Computed values

1. Mo₄SSe₂Te₅, freestanding sheet: DFT-HSE06 ΔE_mix vs. isostructural 2D Mo₂SeS₃ and 2D Mo₂Te₃Se 0.866 meV atom⁻¹
2. AsF₆In [R3̄, rhombohedral], (112̄0) surface plane, 15.2 Å thick film: HISS+SOC theoretical bandgap energy 5.27 eV
3. HfP2O6F2 [P-3m1]: HSE06+D3 hole effective mass (harmonic mean over directions) 2.121 mₑ
4. GeSnTe₃, In(Ge) in a sheet, 1 in every 6 substituted: r2SCAN+SOC (remark: doubtful: it includes the strain energy of another functional's geometry) substitution energy E_sub -0.20 eV
5. kotulskite (PdTe) [P6₃/mmc, hexagonal], (112̄0) surface plane, 6.2 Å thick film: DFT-HSE06 (remark: doubtful) work function 4.81 eV
6. AgCuS₆ (silver copper sulfide) [C2/m, monoclinic], freestanding sheet, layer number N = 1: r2SCAN+D3(BJ) (remark: doubtful: the cell's symmetry or starting geometry may have kept it from a lower structure) formation enthalpy -0.03 eV per atom
7. intermetallic W₂Ru₂Cu₃Ni [Fmmm, orthorhombic]: DFT-r2SCAN transverse wave speed c_T in a polycrystalline solid 2.300 km s⁻¹, Debye temperature from elastic constants 328.4 K
8. Ga2AsSb [Pmn21], Sn substituting for Ga (next to 1 As and 3 Sb), 1 in 16: r2SCAN-L theoretical energy of the lowest unoccupied state relative to the highest occupied state 0.000 eV
9. HfIrRhSn [I-4m2], neutral Ir vacancy, 32-atom cell, from the pure elements: OFR2 (remark: doubtful: it includes the strain energy of another functional's geometry) E_f 1.43 eV
10. PbSe (lead selenide) [P6₃/mmc, hexagonal], (112̄0) surface plane, 8.4 Å thick film: mTASK theoretical bandgap energy 1.82 eV [measured: bulk PbSe (Fm-3m): band gap 0.28 eV (direct)]
11. BaLaPd2As2 [P-3m1], neutral Pd vacancy, 24-atom cell, from the pure elements: DFT-r2SCAN E_f 1.10 eV
12. ScCoH3 [Cmcm], (100) surface, 6.9 Å film: DFT (LDA) theoretical smallest valence-to-conduction band gap at the same k-point 0.296 eV
13. TaWV₂S₈ (tantalum tungsten vanadium sulfide) [P6̄m2, hexagonal], N(S) (site 4 of 4), 1 in every 24 substituted: r2SCAN+D3(BJ) (remark: doubtful: it includes the strain energy of another functional's geometry) substitution energy E_sub 1.84 eV
14. TaCoTe₅ (tantalum cobalt telluride) [Cmcm, orthorhombic], freestanding sheet, layer number N = 1: PBEsol+DMFT largest screened d-shell local moment in the paramagnetic phase 0.143 μ_B, largest instantaneous d-shell moment m_inst 1.324 μ_B, mass enhancement factor 1.112
15. InAlSe3 [R3m], sheet, 2 layers: TASK hole effective mass (harmonic mean over directions) 0.486 mₑ
16. intermetallic TaIr₂Cu [I4/mmm, tetragonal], Ru(Ir), 1 in every 16 substituted: DFT-r2SCAN substitution energy E_sub 0.88 eV
17. CLaN₂O₂Y [P3m1, trigonal], V(O)⁰ (next to 1 La and 3 Y), relative to the pure elements, supercell of 28 atoms: DFT-r2SCAN E_f 6.87 eV
18. intermetallic CaPtPdAl₂ [P4/nmm, tetragonal]: SOGGA density of states within about 0.4 eV of the Fermi energy 0.484 states/eV per atom
19. BiMnSe₃ (bismuth manganese selenide) [P2₁/m, monoclinic], (010) surface plane, 7.3 Å thick film: MS1 net magnetic moment μ 0.60 μ_B/atom
20. Mg2Rh3In [P4/mmm], (110) surface, 4.4 Å film: DFT-HSE06 density of states within about 0.2 eV of the Fermi energy 0.433 states/eV per atom
21. intermetallic MgHf₂Ni₄Al [P3̄m1, trigonal], (112̄0) surface plane, 10.3 Å thick film: r2SCAN+rVV10 work function 4.33 eV
22. Al₃Au₂Hf₂IrZr [Amm2, orthorhombic], Na(Zr), 1 in every 4 substituted: DFT-HSE06 density of states within about 0.4 eV of the Fermi energy 0.402 states/eV per atom
23. NiGe, (10-10) film, about 10 Å thick, with Ru for the outermost Ni: DFT-r2SCAN density of states within about 0.2 eV of the Fermi energy 0.650 states/eV per atom
24. ScTe (scandium telluride) [P6₃/mmc, hexagonal], Au(Sc), 1 in every 16 substituted: DFT-HSE06 density of states within about 0.4 eV of the Fermi energy 0.459 states/eV per atom
25. CaMgIn [Pnma], (001) surface, 8.7 Å film: SCAN+rVV10 work function 3.23 eV
26. Pt₄CuSe₈ (platinum copper selenide) [R3̄m, rhombohedral]: DFT-r2SCAN lattice constant a 7.416 Å, unit-cell edge length c 17.91 Å
27. HgZnSeTe [Pmn21]: WC (remark: doubtful: it includes the strain energy of another functional's geometry) formation enthalpy -0.35 eV per atom
28. HgSnS [P3m1], (11-20) surface, 5.9 Å film: DFT-HSE06 theoretical smallest valence-to-conduction band gap at the same k-point 1.794 eV
29. Al₃AsGaN₂Sb [Cm, monoclinic]: mBEEF (remark: doubtful: it includes the strain energy of another functional's geometry) excess enthalpy over a mechanical mixture of Cmm2 GaAl₃N₂Sb₂ and Cmm2 GaAl₃N₂As₂ 38.32 meV atom⁻¹
30. Al₄AsGaP₂Sb₂ [C2, monoclinic]: DFT-r2SCAN formation enthalpy -0.43 eV per atom
31. intermetallic Rh₂PtAl₄ [C2/m, monoclinic]: DFT-HSE06 density of states within about 0.4 eV of the Fermi energy 0.227 states/eV per atom
32. intermetallic FeRuPd₆Ni₄ [C2/m, monoclinic]: SevenNet-l3i5 (machine-learned potential) Hill-averaged shear modulus G_H 60.98 GPa, aggregate Young's modulus Y (VRH) 163.5 GPa, max. Γ phonon freq. (computed cell) 253.1 cm-1, excess enthalpy over a mechanical mixture of Cmmm FePd₃Ni₂ and Cmmm RuPd₃Ni₂ -3.024 meV atom⁻¹, VRH Poisson's ratio 0.340, isotropic aggregate V_P 4.925 km s⁻¹